Computed values

[r²SCAN with HSE06 band edges] Mg2SiO4 (Fd-3m), Mg vacancy: zero phonon line (electron capture at charge -1) = 4.26 eV, relaxation energy (electron capture at charge -1) = 1.35 eV, mean phonon energy (electron capture at charge -1) = 83 meV, lower bound on the Huang Rhys factor (electron capture at charge -1) = 16.4, classical barrier to nonradiative capture (electron capture at charge -1) = 1.57 eV, emission peak if radiative (electron capture at charge -1) = 2.91 eV
[r2SCAN] MgSn2O3 (magnesium tin oxide) (#62), (101) slab, outermost layer Sn (out of SnO), subsurface O (out of Sn2O), Sn, O, Mg, O, 2 Sn (out of Sn2O), O (out of SnO) and O: tensile surface stress averaged over directions = 0.7 N/m
[HSE06] ZnPt(CN)4 (100) surface (#132), outermost layer a half layer of Zn, subsurface 2 N, from the bulk band edges: electron affinity = 3.0 eV
[r2SCAN] zinc-blende InP (F-43m), C on P's site next to O on P's site: binding energy (positive if they attract) (C_P(-1) + O_P(+1) → C_P–O_P(0)) = 0.38 eV
[r²SCAN with HSE06 band edges] Li2Mg2P3O9N (#198), vacancy on the O sublattice, site 12b at 0.01 0.89 0.21, in equilibrium with the phases into which the crystal would decompose (remark: further charges may be stable): formation energy with Fermi level in mid gap = 1.51 eV
[r²SCAN with HSE06 band edges] cubic Lu2O3, interstitial Lu (remark: further charges may be stable): unpaired electrons (charge +3) = 0.00, unpaired electrons (charge +2) = 1, unpaired electrons (charge +1) = 0.00
[r²SCAN with HSE06 band edges] layered hexagonal MgMoN2, Nb-for-Mo substitution: transition level above valence band (0/-1) = 0.03 eV, transition level below conduction band (0/-1) = 1.22 eV
[r²SCAN with HSE06 band edges] Cu3PSe2S2 (#31), F-for-S substitution, in the growth that favours it most: formation energy with Fermi level at valence band top (charge -1) = 2.15 eV